Calculated properties

zinc aluminate spinel, +3.6% biaxial (111) strain at constant perpendicular cell length | G0W0+BSE | n_BSE(589 nm): 1.818 [experimental value: unstrained ZnAl2O4 (gahnite, Fd-3m): refractive index 1.798 (single crystal, at 589 nm, nearly pure natural gemstone)]
Sn2SiGeO8 (Pmma) | HSE06+BSE | n_BSE(589 nm): 1.960